DFT results

Q: What does PET-MAD-S 1.6 (machine-learned potential) give for Zr5SSe5Te4 (P3m1) (remark: doubtful: it includes the strain energy of another functional's geometry)?
A: The ΔEf is -1.39 eV atom⁻¹.

Task: estimate the SCAN result for HfMnIrSn (F-43m).
Answer: ΔEf -0.48 eV atom⁻¹